Computed values

| Formula | Space group | Case | Theory | Remark | Result |
|---|---|---|---|---|---|
| m-ZrO₂ | - | Cl_{O}–Sc_{Zr} pair, charge +1, spin 1/2, on the O site with 3 Zr at a mean 2.09 Å, about C1 symmetry, nucleus: O with 4 Zr at 2.16 to 2.27 Å, 2.82 Å from the atom with the most spin | DD-PBE0 on HSE06 geometries | this charge is never the stable one | ¹⁷O isotropic hyperfine coupling constant -4.21 MHz; axial component of the ¹⁷O hyperfine tensor, (A∥ − A_iso)/2 -3.85 MHz; ¹⁷O quadrupole coupling constant -0.87 MHz; local spin population from Voronoi analysis 0.021 electrons |
| gallium nitride GaN | - | Li_{Ga}–O_{N} pair, total spin moment of 2 μB in the +1 charge state and 1 μB in the 0 charge state | HSE06 | such values missed their lab check | effective phonon energy ħΩ in charge state +1, along the +1/0 configuration coordinate 33 meV; Franck–Condon shift d_FC in charge state 0, from the geometry of charge state +1 0.64 eV; Huang–Rhys factor S for relaxation in charge state 0 from the geometry of charge state +1 13; effective phonon energy ħΩ in charge state 0, along the +1/0 configuration coordinate 43 meV |
| monoclinic HfO₂(-111) hydroxylated to 2.3 terminal OH/nm² and 2.3 bridging OH/nm² | - | reaction O-GaMe2* + H2O → O-GaMe(OH)* + CH4 (co-reactant's ligand exchange; following O-H* + GaMe3 → O-GaMe2* + CH4; the grafted Ga is bonded to one O and one OH of the surface), 1.31 nm² surface cell | r2SCAN+rVV10 | not checked against measurements | binding energy of the reactant to the surface (negative if bound) -1.43 eV; E(separated products) − E(separated reactants) -1.75 eV; ΔE_rxn from separated reactants to products still adsorbed on the surface -2.05 eV; desorption energy E_des of the gaseous product 0.30 eV |
| α-cristobalite SiO₂(101) slab with 4.9 single Si–OH groups per square nanometer of surface | - | reaction Zr-O-H* + GaMe3 → Zr-O-GaMe2* + CH4 (next cycle's ligand exchange; following O-H* + ZrCl4 → O-ZrCl3* + HCl and then O-ZrCl3* + H2O → O-ZrCl2(OH)* + HCl and then O-ZrCl2(OH)* + H2O → O-ZrCl(OH)2* + HCl and then O-ZrCl(OH)2* + H2O → O-Zr(OH)3* + HCl; the grafted Zr is bonded to one O and one OH of the surface), 1.63 nm² surface cell | transition-state theory on HSE06-D3(BJ)//r2SCAN+rVV10 | r2SCAN+rVV10 missed its lab check on barriers | log10 of the first-order rate constant in s⁻¹ for barrier crossing from the adsorbed state at 300 °C 6.7; log10 of the first-order rate constant in s⁻¹ for barrier crossing from the adsorbed state at 400 °C 7.6 |
| Si on Al's site near the interface of amorphous Al2O3 on amorphous InGaZnO4 | - | 0.9 Å into the amorphous Al2O3 from interface 1 | HSE06 | one site in one model; shallow levels aren't counted | q for E_VBM ≤ E_F ≤ E_CBM in a-InGaZnO₄ 1 e |
| hydroxylated rutile SnO₂(110) with 4.7 terminal and 4.7 bridging OH per nm² | - | N atom (in H3N2; bonded to 2 H and N; accepting an H bond from O, donating an H bond to O) of the adsorbed product of the step OH* + N2H4 → NHNH2* + H2O, surface coverage 0.78 nm⁻² | r2SCAN+rVV10 | the product may have lower forms | smallest bonded N–H distance 1.02 Å; longest N–H bond length 1.03 Å; nitrogen–nitrogen bond length 1.45 Å; r(H···A) as hydrogen-bond acceptor from O–H 1.46 Å; H···acceptor distance of the hydrogen bond donated to O 1.99 Å; vertical position with respect to the top non-H surface atom prior to adsorption 0.8 Å |
| zinc-blende SiC (3C, F-43m) with 6.25% Tl substitution on the C sublattice (3.0×10²¹ dopants/cm³) | - | periodically repeated neutral dopants, lattice constants fixed at the undoped r2SCAN values, no SOC | r2SCAN | not checked against measurements; the valence band edge is ill-defined | calculated majority-channel Tl p gap-level centroid, E − E_VBM 1.42 eV; calculated bottom of the majority-spin Tl p level in the gap above the valence band edge 0.91 eV; calculated E_top(Tl p, majority spin, in gap) − E_VBM 1.89 eV; fractional occupation of the in-gap Tl p level in the majority spin channel 88 %; percentage of the majority-spin Tl p in-gap level residing on the Tl atom 31 % |
| O vacancy near the interface of SiO₂ on the polar faces of GaN | - | 3.0 Å into the amorphous SiO2 from interface 1, the Ga face, (0001), of GaN against SiO2, total charge 0, reaction: among the atoms of Si-Si + a free H atom, a step that breaks Ga-O and forms Si-H | RPBE | one path at one site in one model; the start was held apart, and is no minimum; not checked against measurements | ΔE_IS vs. the neutral site and an isolated H atom -0.81 eV |
| Co_2 supported on CH₃-passivated Si(111), every top-layer Si atom capped by a single CH₃ | - | lowest-energy structure found, unreacted with the surface | r2SCAN+rVV10 | this method missed its lab check; may include a change of the surface itself; an atom lies within the surface; the lowest form lies wholly beneath the top layer; includes the cost of raising sunken adatoms to the surface; a much lower form may have been missed; the flat form isn't level | energy per atom to break the cluster up completely into isolated adatoms on the surface 0.17 eV; single-atom removal energy, referenced to an isolated adatom on the surface 0.35 eV |
| amorphous In-Zn-O with In:Zn = 1:2 | - | O atom (bonded to 2 In and 2 Zn; 3.00 Å from the defect) at an O vacancy (charge +2; the missing O was bonded to 1 In and 3 Zn; nearest metals Zn at 2.1 Å, Zn at 2.3 Å, In at 2.6 Å, Zn at 2.9 Å and Zn at 2.9 Å) | HSE06 on r2SCAN geometries | such values missed their lab check; a learned potential made the glass; the sign means little, as η is near 1 | ¹⁷O quadrupolar coupling constant C_Q 2.73 MHz |
| otherwise H-passivated C(110) diamond surface | - | reaction Br* + H* → HBr(g) (recombinative desorption) at two bonded surface atoms (C-Br and C-H), surface cell area 1.07 nm² | r2SCAN+rVV10 | not checked against measurements; the surface rearranged as it relaxed | energy change of reaction, final state = separated products 2.51 eV |
| bilayer of a-Al₂O₃ on top of a-In₃GaZn₂O₈ | - | Al atom (bonded to 5 O at 1.74 to 2.06 Å; 3.5 Å from the defect's centre; 2.1 Å into the amorphous Al2O3 from the interface) at an O vacancy with added S (charge +4; 1.3 Å into the amorphous In3GaZn2O8 from the interface) in a stack | PBEsol ΔSCF on HSE06 geometries | atoms' shifts narrowly missed their lab check; one small model of the interface; includes a wider rearrangement of the stack; atoms move off their sites; the passivant doesn't stay bonded at the defect; the frozen core made Al's shifts 12% off in test molecules | Al 2p binding energy shift relative to the average inside the defect-free amorphous Al₂O₃ 1.57 eV; Al 2p core-level shift in the initial-state approximation, relative to the average for atoms inside the amorphous Al₂O₃ in the absence of the defect 1.58 eV; core-hole screening part of the aluminum 2p XPS peak shift from the mean position inside the defect-free amorphous Al₂O₃ layer -0.01 eV |
| polar orthorhombic (Pca21) HfO₂ with N on 3.12% of the anion sites and F on 3.12% of the anion sites | - | Hf₃₂O₆₀N₂F₂ cell at zero stress, coherent polarization reversal along the Pbcm pathway, O ions moving across the cation planes | r2SCAN | the same calculation in r2SCAN+rVV10 missed its lab check; real films switch at far lower fields | homogeneous-switching coercive field from the path's steepest slope, forward 20.3 MV/cm; intrinsic coercive field from the maximum slope of the switching path, backward 19.9 MV/cm |
| P42/nmc Hf₀.₅Zr₀.₅O₂ containing 6.25 cation% Gd, 3.12 cation% Ti and compensating vacancies on 1.56% of O sites | - | σ = 0, single SQS configuration, Zr₁₅Hf₁₄Gd₂TiO₆₃ | r2SCAN | not checked against measurements | ε_∞ (mean) 4.89 |
| hexagonal tantalum silicide TaSi₂ | P6₂22 | substrate-free layer, 0.78 nm thick, parallel to the (10-10) plane, [1-210] transport at 300 K, 11-atomic-layer slab with two Si-terminated surfaces, each cleaved 0.66 Å above the underlying Si layer | r2SCAN | not checked against measurements | width-normalised Sharvin conductance G_Sh/W 2.61 G₀/nm; conductance per unit cross-section in the ballistic limit 0.259 ×10¹⁵ S/m²; area-normalized ballistic conductance relative to bulk 0.694; σ/σ_bulk (same constant τ) 0.414 |
| amorphous In-Ga-Zn-O (In:Ga:Zn = 2:3:1) | - | O atom (bonded to 2 Ga and 2 Zn; 3.46 Å from the defect) at an O vacancy with one H 3.9 Å away (charge -1; as H on metal; the missing O was bonded to 1 In, 2 Ga and 1 Zn; the metals nearest to the vacant site are Zn at 1.5 Å, Ga at 1.8 Å, Ga at 2.1 Å, Zn at 2.6 Å and In at 3.6 Å) | HSE06 on r2SCAN geometries | such values missed their lab check; a learned potential made the glass; metals trap two of the electrons, and in HSE06 such forms are almost never as stable as charge +1 | ¹⁷O quadrupolar coupling constant C_Q -3.34 MHz |
| clean Cu(111) + 6.1 H/nm² | - | recoil ejection of CuH from the surface, outward-normal kick to the whole CuH group incl. shared ligands, 9 Cu-Cu, 1 Cu-H and 2 H-Cu bonds to the surface, Cu 0.94 Å below the highest atom, 0.66 nm² cell, 0 K, single trajectory at 5.365 eV recoil, departing fragment = kicked atoms plus ligands still attached, minus any that broke away | r2SCAN molecular dynamics | - | perpendicular kinetic energy of the ejecting fragment, t = 13.99 fs 4.92 eV; perpendicular kinetic energy of the ejecting fragment, t = 27.11 fs 4.60 eV; perpendicular kinetic energy of the ejecting fragment, t = 40.22 fs 3.96 eV; perpendicular kinetic energy of the ejecting fragment, t = 55.62 fs 2.91 eV; perpendicular kinetic energy of the ejecting fragment, t = 75.42 fs 1.88 eV; perpendicular kinetic energy of the ejecting fragment, t = 99.62 fs 0.96 eV |
| wurtzite-type Al₀.₆₇Sc₀.₃₃N with calcium substituted on 8.33% and titanium on 8.33% of the cation sites | - | σ = 0, single SQS configuration, Al₂₄Sc₁₆Ti₄Ca₄N₄₈ | r2SCAN+rVV10 | - | effective coordination number of Ca 4.1; average bond distance of Ca to its bonded neighbors 2.277 Å; effective coordination number of N 3.6; average bond distance of N to its bonded neighbors 1.966 Å |
| cubic nickel silicide NiSi₂ | Fm-3m | vacancy-assisted Cd migration, on the Si sublattice, in a pair with one Si vacancy | optB86b-vdW on r2SCAN geometries | the same calculation in r2SCAN missed its lab check; an upper bound | activation energy of diffusion at a fixed vacancy concentration 1.21 eV |
| low-density amorphous structure of InGaZnO₄ at 5.24 grams per cubic centimetre | - | O atom (of a hydroxyl; neighbours Ga at 1.94 Å (which has 5 O), In at 2.31 Å (6 O); H at 0.968 Å; 0.97 Å from the defect) at interstitial H (charge +1; as a hydroxyl; nearest metals Ga at 2.4 Å, Ga at 2.6 Å, In at 2.8 Å, In at 3.1 Å and Zn at 3.3 Å) | LAK on r2SCAN geometries | such values missed their lab check; a learned potential made the glass; includes a lasting rearrangement of the glass | ¹⁷O quadrupolar coupling constant C_Q -7.02 MHz; electric-field-gradient (EFG) asymmetry η 0.77 |
| diamond-cubic Ge | Fd-3m | Nb on Ge's site | r2SCAN with HSE06 band edges | an unsure finite-size correction; spin-orbit coupling matters here, and is left out; less sure for a partly filled d or f shell; this method missed its lab check | (0/-) CTL above the VBM 0.15 eV; (0/-) CTL below the CBM 0.60 eV |
| hexagonal La₂O₃ | - | F_{O}–N_{O} pair, charge -2, at a 6-fold site of O and a 4-fold site of O, C1 symmetry, local vibrational mode: the only one | PBEsol at r2SCAN's lattice | its lab check passed, but had no case like this; may lie within the host's longitudinal optical band | harmonic vibrational frequency (70-site supercell, single k-point) 565 cm⁻¹ |
| solid Zr(CH2tBu)(C5H5)2(Me) (CH2tBu has SMILES CC(C)(C)[CH2-]) | - | molecular crystal, space group Pbca, 8 formula units per primitive cell | r2SCAN-D4//rev-vdW-DF2 | the same calculation in rev-vdW-DF2 missed its lab check on differences between like compounds | static sublimation energy without vibrational contributions 100.6 kJ mol⁻¹; ΔH_sub(298 K) estimated as ΔE_static − 2RT 95.6 kJ mol⁻¹; DFT-D4 dispersion term in the electronic sublimation energy 64.2 kJ mol⁻¹ |
| homogeneous gas reaction in which Pt(CH₃)₂(CO)₂ oxidatively adds CH₃OH to afford PtH(CH₃O)(CH₃)₂(CO)₂ | - | - | transition-state theory with Eckart tunneling on ωB97M-V//ωB97X-D3(BJ) | this method missed its lab check on rates; may be far slower at low pressure | base-10 logarithm of the limiting high-pressure rate constant k_∞ in cm³ molecule⁻¹ s⁻¹ at 100 °C -54.3; base-10 logarithm of the limiting high-pressure rate constant k_∞ in cm³ molecule⁻¹ s⁻¹ at 200 °C -46.0; base-10 logarithm of the limiting high-pressure rate constant k_∞ in cm³ molecule⁻¹ s⁻¹ at 300 °C -40.5; base-10 logarithm of the limiting high-pressure rate constant k_∞ in cm³ molecule⁻¹ s⁻¹ at 400 °C -36.7 |
| amorphous Ga-Zn-O with Ga:Zn = 1:5 | - | O atom (bonded to 4 Zn; 3.86 Å from the defect) at an O vacancy holding one H (charge +1; as H on metal; the missing O was bonded to 5 Zn; nearest metals Zn at 2.1 Å, Zn at 2.1 Å, Zn at 2.4 Å, Zn at 2.4 Å and Zn at 2.8 Å) | HSE06 on r2SCAN geometries | such values missed their lab check; a learned potential made the glass | ¹⁷O quadrupolar coupling constant C_Q 2.57 MHz |
| TiSi₂(131) surface step SiH₃Br(ad) → SiH₃(ad) + Br(ad) (Strukturbericht C54, Si/Ti-terminated, cell edges a < b < c) | - | - | optB88-vdW//rev-vdW-DF2 | the same calculation in rev-vdW-DF2 missed its lab check; the saddle has no imaginary mode on a rigid slab; it probably has a faster way to split; the saddle is mainly another motion than the bond's breaking | activation barrier relative to the adsorbed reactant 0.45 eV; TS energy vs. gas-phase reactant -1.16 eV |
| short-circuited Al(001)/BaTiO₃(001)/Al(001) capacitor with a tetragonal P4mm film | - | 16 cation planes thick, ending in TiO2 below and BaO above, fcc Al strained to fit the film, started as one domain, polarized toward the top interface, polarity named as it started | PBEsol on r2SCAN+rVV10 geometries | the same calculation in HSE06 missed its lab check; the film split into two opposed domains, so its polarization and field are only means; an electrode reconstructed; carriers spilled into the film in r2SCAN+rVV10, so barriers and fields reflect a pinned band edge, not the interface; rough, as the potential in the film isn't linear | electron barrier height for polarization directed away from the interface -0.22 eV; Schottky barrier for electrons Φ_Bn (P toward the contact) -0.61 eV; E_F − E_V at the interface that the polarisation points away from 1.97 eV; hole Schottky barrier height with polarization pointing toward the interface 2.35 eV |
| gaseous IrH(CH2CHCH2)(SiH3)(CO)3 | - | - | ωB97X-D3(BJ) | - | permanent electric dipole moment (μ) 2.14 D |
| amorphous In-Ga-Zn-O (In:Ga:Zn = 1:4:1) | - | In atom (bonded to 6 O; 3.91 Å from the defect) at an O vacancy holding two H (charge 0; as two H on metals; the missing O was bonded to 2 Ga and 1 Zn; nearest metals Ga at 1.8 Å, Ga at 2.4 Å, Zn at 2.6 Å, Ga at 3.0 Å and Ga at 3.6 Å) | LAK on r2SCAN geometries | such values missed their lab check, which had only other elements; a learned potential made the glass; includes a lasting rearrangement of the glass | indium-115 quadrupolar coupling C_Q 218 MHz |
| reaction Ti(CH3)2Cp2(g) + 3/2 SiH3Cl(g) → TiSi(s) + 16/7 CpH(g) + 1/2 SiHCl3(g) + 2 H2(g) + 4/7 CH4(g) | - | - | ωB97M-V with measured sublimation enthalpies and rev-vdW-DF2's formation energy of the solid | this method missed its lab check | enthalpy of reaction at 298 K -0.09 eV |
| an extra In atom in amorphous Ta40W35Si25 | - | relaxed from the largest voids, mean over sites | r2SCAN | a learned potential made the glass | QTAIM charge of In at the saddle point of the hop with the smallest migration barrier -0.22 e; atomic volume of In from Bader analysis, saddle point of the easiest hop 17.8 Å³; magnetic moment of In at the saddle point of the jump with the lowest migration barrier 0 Bohr magnetons; nearest-neighbor distance of In at the saddle point of the lowest-barrier hop 2.52 Å |
| Al(CH3CH(CH2)CH3)2(Me-amd) adsorbed on Al-terminated NiAl(100) | - | Me-amd: N,N'-dimethylacetamidinate | RPBE//rev-vdW-DF2 | the same calculation in rev-vdW-DF2 missed its lab check; some starts fell apart, so it may be short-lived | surface binding energy of the adsorbate, E_b (negative if bound) -0.69 eV; formation energy w.r.t. Al(s) + CH₄(g) + NH₃(g) + H₂(g) 10.14 eV |